Computed values

When rhombohedral NiCoO2 [#166] (+0.75% biaxial strain in the (0001) plane) is calculated with MACE-MPA-0 (machine-learned potential), the strain energy is 0.806 meV atom⁻¹ and the average in-plane stress (σxx + σyy)/2 (tensile > 0) is 1.578 GPa. When orthorhombic InAlPAs [#25] (-1.2% biaxial strain in the (001) plane) is calculated with GW (G0W0 from PBE), the calculated band-gap energy is 1.53 eV. When hexagonal NbCu5 [#182] is calculated with PBEsol (remark: doubtful: the average over energy may be far from the value at the Fermi level itself, and can even change the other way), the electronic density of states near the Fermi level (within about 0.4 eV) is 0.607 states/eV per atom. We ran PBEsol on orthorhombic MgAl3B8 [#47] (+2.4% biaxial strain in the (001) plane) and found that its atomic volume is 9.0 A^3/atom. We ran LDA on rhombohedral CsLaTe2 [#166] and found that its atomic volume is 40.7 A^3/atom. When monoclinic TiTa2W3 [#10] (+2.4% biaxial strain in the (100) plane, other dimensions held) is calculated with r2SCAN, the electronic density of states near the Fermi level (within about 0.2 eV) is 0.931 states/eV per atom, the strain energy is 29.92 meV atom⁻¹ and the average in-plane stress (σxx + σyy)/2 (tensile > 0) is 11.56 GPa. When monoclinic MgZn3O4 [#8] is calculated with SevenNet-l3i5+D3(BJ) (machine-learned potential), the formation energy per atom is -1.77 eV atom⁻¹. When orthorhombic InGa2AlSb4 [#25] is calculated with PBEsol, the G_VRH is 27.18 GPa, the VRH Young's modulus is 69.05 GPa, the isotropic Poisson ratio (VRH) is 0.270, the empirically predicted hardness HV is 4.104 GPa and the polycrystalline P-wave velocity is 4.042 km s⁻¹. We ran PET-OMat-S (machine-learned potential) on antiperovskite Sc3AlC (on the lattice of Sc3GaC) and found that its polycrystalline P-wave velocity is 8.195 km s⁻¹, its polycrystalline shear wave velocity is 5.102 km s⁻¹ and its Debye temperature (elastic) is 638.4 K. When hexagonal NbW2CN2 [#187] is calculated with LDA, the electronic density of states near the Fermi level (within about 0.2 eV) is 0.292 states/eV per atom. We ran r2SCAN on Ag2SeBr6 [Fm-3m] and found that its atomic volume is 28.5 A^3/atom. When tetragonal Pb2ZrTiO6 [#99] (+1.6% uniaxial strain along [100], other dimensions held) is calculated with PBEsol, the calculated smallest direct gap is 2.720 eV. When monoclinic In2S2Se [#9] is calculated with PET-MAD-S 1.6 (machine-learned potential) (remark: without LO-TO splitting), the highest phonon wavenumber at q = 0 (without LO–TO splitting) is 331 cm^-1. We ran LDA on tetragonal MnO [#119] (-0.75% biaxial strain in the (001) plane) and found that its total magnetic moment per atom is 0.00 μB/atom. When Cd2ZnTe3 [Cm] (+0.5% uniaxial strain along [001]) is calculated with PET-MAD-S 1.6 (machine-learned potential), the atomic volume is 32.9 A^3/atom. In experiments on InSb (zincblende, F-43m), the shear modulus is 24.2 GPa (isotropic polycrystal average) and the Young's modulus is 61.9 GPa (isotropic polycrystal average). When wurtzite InSb is calculated with PBEsol, the G_VRH is 19.97 GPa, the VRH Young's modulus is 51.82 GPa, the second-order elastic constant C11 is 71.57 GPa, the second-order elastic constant C12 is 31.54 GPa, the second-order elastic constant C13 is 23.54 GPa and the second-order elastic constant C33 is 83.57 GPa. When tetragonal TiSiS4 [#115] is calculated with PBE+D3(BJ), the incompressibility is 30 GPa. When trigonal In3Ga2AlSb6 [#156] is calculated with PBE, the formation energy per atom is -0.12 eV atom⁻¹. When hexagonal HfLi [#187] is calculated with PBE, the density is 7.425 g/cm3, the average nearest-neighbor distance is 2.963 Å, the lattice parameter along the a axis is 2.963 Å, the lattice constant c is 5.454 Å and the average Li-site bond length (12 nearest neighbors) is 3.091 Å. When orthorhombic Cr2MnB2 [#58] is calculated with PBE, the total magnetic moment per atom is 0.00 μB/atom. We ran PBEsol on trigonal Zn2STe [#156] (-1.5% biaxial strain in the (11-20) plane) and found that its (11-20) out-of-plane strain is 1.323 %. We ran HSE06@PBE on rhombohedral PbSiF6 [#148] (+0.5% biaxial strain in the (10-10) plane) and found that its calculated band-gap energy is 7.31 eV. We ran MACE-MPA-0 (machine-learned potential) on orthorhombic Mg2CdZnO4 [#25] and found that its formation energy per atom is -2.00 eV atom⁻¹. We ran PBE on trigonal HfZrN2 [#156] and found that its density is 10.36 g/cm3, its average nearest-neighbor distance is 2.280 Å, its lattice parameter along the a axis is 3.173 Å and its lattice constant c is 16.42 Å. When orthorhombic ZrGeO4 [#65] is calculated with LDA (remark: doubtful: it includes the strain energy of another functional's geometry), the formation energy per atom is -2.81 eV atom⁻¹. When SnPtS4 [P2/m] (+2% biaxial strain in the (001) plane) is calculated with GLLB-SC, the conduction-band effective mass is 0.56 m_e. When triclinic SnGeS3Se [#1] (+3% biaxial strain in the (001) plane, other dimensions held) is calculated with SevenNet-l3i5 (machine-learned potential), the strain energy is 3.838 meV atom⁻¹ and the average in-plane stress (σxx + σyy)/2 (tensile > 0) is 0.663 GPa. When KAlRu2O6 [Imm2] (-1% biaxial strain in the (001) plane) is calculated with r2SCAN, the atomic volume is 10.7 A^3/atom. When rhombohedral MgZnHf2O6 [#146] is calculated with HSE06@PBE, the calculated smallest direct gap is 6.411 eV. We ran PBEsol+D3(BJ) on cubic LiCuS [#216] and found that its hole effective mass (harmonic mean over directions) is 0.443 m_e, its G_VRH is 47.46 GPa, its VRH Young's modulus is 119.7 GPa, its second-order elastic constant C11 is 137.6 GPa and its second-order elastic constant C12 is 56.65 GPa. When orthorhombic BiOBr [#62] is calculated with PBEsol (remark: without LO-TO splitting), the highest phonon wavenumber at q = 0 (without LO–TO splitting) is 475 cm^-1. As measured, Ni (Fm-3m) has a density of 8.9 g/cm³ (cubic, 293 K) and a = 3.524 Å (fcc). We ran PBE on cubic Ni [#225] and found that its density is 8.957 g/cm3, its average nearest-neighbor distance is 2.487 Å, its lattice parameter along the a axis is 3.518 Å and its average Ni-site bond length (10 nearest neighbors) is 2.487 Å.